Q: What does ωB97X-D3(BJ) give for gaseous CHClBr⁺ (singlet, cation of: bromochloromethyl radical)?
A: The C-H distance is 1.090 Å, the C-Cl distance is 1.617 Å, the C-Br distance is 1.773 Å, the Br-C-Cl angle is 124 degrees, the Br-C-H angle is 118 degrees and the Cl-C-H angle is 118 degrees.

Q: What does r2SCAN molecular dynamics give for a recoiling C atom in SiC (F-43m) (bonded to 4 Si, 184-atom cell at 0 K, kicked about 3° off [-1-1-1], 3° from pointing at a bonded neighbour, on a line that passes 0.1 Å from the Si atom 1.9 Å ahead)?
A: The greatest kinetic energy of any other atom (after a recoil of 35.7 eV) is 21.5 eV, the greatest kinetic energy of any other atom (after a recoil of 42.8 eV) is 26.7 eV, the greatest kinetic energy of any other atom (after a recoil of 46.9 eV) is 29.6 eV and the greatest kinetic energy of any other atom (after a recoil of 51.4 eV) is 33.0 eV.

Task: estimate the r2SCAN+rVV10//rev-vdW-DF2 result for *CH2CNH → *CH2CN + *H on RuAl(100) (Al-terminated) (remark: the same calculation in rev-vdW-DF2 missed its lab check).
Answer: activation barrier from the adsorbed reactant 1.78 eV and energy of the transition state relative to the gas-phase reactant -0.65 eV

Q: What does r2SCAN+rVV10 give for the reaction MoCl5 → MoCl4* + Cl* at a full inhibitor layer of methanesulfonic acid (bound by MeSO3H + OH* → CH3SO3* + H2O; 3.6 per nm²) on non-crystalline Al2O3 with 7.2 surface OH groups per square nanometer (simulation cell cross-section 1.11 nm²) (remark: not checked against measurements; a surface atom is drawn up, over an unknown barrier; one patch of a glass that a learned potential made; the slab has a lower form)?
A: The reaction energy (from the separated reactants to the adsorbed products) is -0.14 eV.

Q: What does rev-vdW-DF2 on r2SCAN+rVV10 geometries give for the reaction Si-H + H2 → Si-H + H2 of one molecule with one Si-H bond in silicon (amorphous, hydrogenated, 10 at.% H, cell formula H12Si108) (lowest among the bonds of this kind examined) (remark: barely checked against measurements; a learned potential made the glass; some cells of the glass have a lower form; probably about 0.2 eV too low, to judge by coupled cluster on molecules; a higher saddle may lie on the way)?
A: The transition-state energy (relative to the free gas and the empty glass) is 1.78 eV.

Task: estimate the TASK on r2SCAN geometries result for titanium-doped R3m InGaZnO4 with a dopant concentration of 1.4×10²¹ cm⁻³ (11.1% of the indium sites) (non-SOC calculation, crystal with distinct Ga and Zn layers, ordered array of charge-neutral dopants, undoped lattice constants from r2SCAN) (remark: the same calculation in HSE06 missed its lab check; dopant states pin the Fermi level, so the carrier count is an estimate).
Answer: Fermi level above the valence band edge 3.302 eV and rise of the absorption edge 0.638 eV

Q: What does ωB97M-V//ωB97X-D3(BJ) give for gaseous Si(nPr)F2 (name: difluoro(propyl)silicon) (remark: not checked against measurements)?
A: The vertical ionization energy is 8.39 eV, the adiabatic ionization energy is 7.01 eV, the vertical electron affinity is 0.99 eV and the anion vertical detachment energy is 2.26 eV.

Task: estimate the r2SCAN with half a core hole result for an O atom (neighbours In at 2.16 Å (which has 5 O), In at 2.16 Å (5 O), In at 2.23 Å (5 O), In at 2.28 Å (5 O); 2.29 Å from the defect) at an O vacancy (charge +2; the missing O was bonded to 4 In; nearest metals In at 2.2 Å, In at 2.4 Å, In at 2.4 Å, In at 2.7 Å and In at 4.0 Å) in In2O3 (amorphous) (convolved with a 1 eV broadening function, energies calibrated on the observed peak of ZnO) (remark: such values missed their lab check; a learned potential made the glass).
Answer: onset of the O K-edge absorption (where the cross-section reaches 0.25 Mb) 531.43 eV, centroid of the O K-edge absorption (over 528 to 548 eV) 538.32 eV, peak energy of the O K-edge absorption (1st of 2 peaks) 533.8 eV and peak energy of the O K-edge absorption (2nd of 2 peaks) 539.0 eV

Task: estimate the r2SCAN meta-GGA result for fluorine at an interstitial site in orthorhombic titanium silicide TiSi2 (Fddd, #70) (in equilibrium with HF and H2 at 1 bar each, compound phases excluded) (remark: not checked against measurements).
Answer: log10 of the solubility in F atoms per host atom (100 °C) -39.4, log10 of the solubility in F atoms per host atom (400 °C) -23.8 and log10 of the solubility in F atoms per host atom (800 °C) -16.4

Task: estimate the TASK on r2SCAN geometries result for InAs:Te (F-43m, N_Te = 5.6×10²⁰ cm⁻³, 3.12% of As sites) (periodic doping, neutral charge state, lattice vectors held at pristine r2SCAN+rVV10 values, SOC off) (remark: the same calculation in HSE06 missed its lab check).
Answer: rise of the absorption edge (undoped host with as many electrons in rigid bands) 1.381 eV, optical effective mass (undoped host with as many electrons in rigid bands) 0.263 m_e and unscreened plasma energy (undoped host with as many electrons in rigid bands) 1.71 eV

Q: What does CCSD(T)//PBE0-D3(BJ) give for the gas-phase reaction Hf(NHMe)(OMe)3 → Hf(OMe)3 + NHMe (remark: not checked against measurements)?
A: The bond dissociation enthalpy at 298 K is 397.9 kJ/mol.

Task: estimate the ωB97M-V//ωB97X-D3(BJ) result for gaseous InCl(OPh) (name: chloro(phenoxo)indium) (remark: not checked against measurements).
Answer: adiabatic electron affinity 3.41 eV

Q: What does binary-encounter-Bethe (BEB) theory on Hartree-Fock orbitals with an ωB97M-V threshold give for gaseous AlCpH2 (name: (cyclopentadienyl)dihydridoaluminium) (remark: not checked against measurements)?
A: The peak total electron-impact ionization cross section is 14.3 Å² and the electron energy at the peak of the ionization cross section is 68 eV.

Task: estimate the DFT (PBEsol) result for a free-standing 1.06 nm diameter [111] nanowire of CoAl (Pm-3m) (38 atoms per repeat, as Al19Co19).
Answer: density of states at the Fermi level 0.564 states/(eV atom)

Task: estimate the r2SCAN + a Boltzmann size-effect model result for Al6Re (Cmcm) ((011) top surface, current along [100], single crystal with fully diffuse surfaces) (remark: not checked against measurements; its bulk resistivity comes from a calculation that missed its lab check).
Answer: square-wire resistivity at 295 K (5 nm wide) 225 μΩ cm, square-wire resistivity at 295 K (10 nm wide) 152 μΩ cm and square-wire resistivity at 295 K (20 nm wide) 116 μΩ cm

Task: estimate the r2SCAN-D4//ωB97X-D3(BJ) result for the reaction SnH3(NiPr2)(g) + e⁻ → SnH3⁻(g) + NiPr2(g) (remark: not checked against measurements).
Answer: thermochemical threshold energy at 0 K 0.34 eV